Computed values

Within r²SCAN+rVV10, LiCuS [Cmcm] is found to have a ρ of 3.73 g/cc, an energy above the lowest-energy combination of other phases of 135 meV atom⁻¹ and an E_coh of 3.67 eV per atom.
Within r²SCAN, LiVB4 [P6/mmm] is found to have a ρ of 3.31 g/cc, an energy above the lowest-energy combination of other phases of 34 meV atom⁻¹, an E_coh of 5.67 eV per atom and a DOS(EF) of 0.14 per eV per atom.
Within r²SCAN+rVV10, LuHO [F-43m] is found to have a ρ of 9.46 g/cc, an energy above the lowest-energy combination of other phases of -22 meV atom⁻¹ and an E_coh of 5.77 eV per atom.
Within r²SCAN, ErGa4 [Cmmm] is found to have a ρ of 8.00 g/cc, an energy above the lowest-energy combination of other phases of 60 meV atom⁻¹ and a DOS(EF) of 0.29 per eV per atom.
In experiments on PtI2 (P21/c), the density is 7.65 g/cm³. Within r²SCAN+D4, β-PtI2 [P21/c] is found to have a ρ of 7.48 g/cc.
Within r²SCAN+rVV10, K4Po3 [R-3m] is found to have a ρ of 4.07 g/cc, an energy above the lowest-energy combination of other phases of 33 meV atom⁻¹ and an E_coh of 2.52 eV per atom.
Li(NH3)I [Cmc21] was studied in vdW-DF3-opt2, where its ρ equals 2.65 g/cc and its energy above the lowest-energy combination of other phases equals -56 meV atom⁻¹.
Within r²SCAN, CaGa2S4 [Cccm] is found to have a ρ of 3.29 g/cc, an energy above the lowest-energy combination of other phases of 18 meV atom⁻¹ and an E_coh of 4.10 eV per atom.
LuBeF5 [I212121] was studied in r²SCAN, where its ρ equals 5.10 g/cc and its E_coh equals 5.76 eV per atom.
Within r²SCAN, RbScO2 [P63/mmc] is found to have a ρ of 4.61 g/cc, an energy above the lowest-energy combination of other phases of -27 meV atom⁻¹ and an E_coh of 5.55 eV per atom.
When ScBO3 (calcite type, R-3c) is measured, the density is 3.45 g/cm³. Within r²SCAN, ScBO3 [Cmc21] is found to have a ρ of 3.00 g/cc and an E_coh of 6.93 eV per atom.
Experiment gives SrSn (Cmcm) a density of 5.02 g/cm³ (CrB type, X-ray diffraction). Within r²SCAN, SrSn [Cmcm] is found to have a ρ of 4.91 g/cc, an energy above the lowest-energy combination of other phases of -77 meV atom⁻¹, an E_coh of 3.32 eV per atom and a DOS(EF) of 0.37 per eV per atom.
Within r²SCAN+D4, C3SeCl [P2/c] is found to have a ρ of 2.80 g/cc and an energy above the lowest-energy combination of other phases of 363 meV atom⁻¹.
Within r²SCAN+rVV10, LiBeB4N5 [Cmcm] is found to have a ρ of 2.16 g/cc and an E_coh of 6.26 eV per atom.
When TiO2 (P42/mnm) is measured, the density is 4.25 g/cm³ (rutile) and the cohesive energy is 6.5805 eV per atom (rutile, 0 K). rutile TiO2 [P42/mnm] was studied in r²SCAN, where its ρ equals 4.25 g/cc, its energy above the lowest-energy combination of other phases equals 14 meV atom⁻¹ and its E_coh equals 6.77 eV per atom.
ThAuSb [P4/nmm] was studied in r²SCAN, where its ρ equals 11.09 g/cc, its E_coh equals 4.78 eV per atom and its DOS(EF) equals 0.19 per eV per atom.
Within r²SCAN+rVV10, YCBr [C2/m] is found to have a ρ of 4.66 g/cc, an energy above the lowest-energy combination of other phases of -8 meV atom⁻¹, an E_coh of 5.82 eV per atom and a DOS(EF) of 0.25 per eV per atom.
Within r²SCAN, LiZrPtAl [F-43m] is found to have a ρ of 8.38 g/cc and an E_coh of 5.10 eV per atom.
KBr4Cl [Cmcm] was studied in r²SCAN+rVV10, where its ρ equals 3.00 g/cc and its E_coh equals 2.04 eV per atom.
Within r²SCAN, Nb2In7C [R-3m] is found to have a ρ of 7.56 g/cc, an E_coh of 3.91 eV per atom and a DOS(EF) of 0.355 per eV per atom.
WMoBC [Cmcm] was studied in r²SCAN, where its ρ equals 12.13 g/cc, its energy above the lowest-energy combination of other phases equals 149 meV atom⁻¹, its E_coh equals 7.05 eV per atom and its DOS(EF) equals 0.34 per eV per atom.
When CaUO4 (R-3m) is measured, the density is 7.45 g/cm³. rhombohedral CaUO4 was studied in r²SCAN+rVV10, where its ρ equals 7.52 g/cc, its energy above the lowest-energy combination of other phases equals -144 meV atom⁻¹ and its E_coh equals 6.79 eV per atom.
Within r²SCAN, ScPdIn [P-62m] is found to have a ρ of 7.63 g/cc, an energy above the lowest-energy combination of other phases of -11 meV atom⁻¹, an E_coh of 4.32 eV per atom and a DOS(EF) of 0.68 per eV per atom.
AsPS3 [R3m] was studied in r²SCAN+rVV10, where its ρ equals 3.49 g/cc, its energy above the lowest-energy combination of other phases equals 236 meV atom⁻¹ and its E_coh equals 3.15 eV per atom.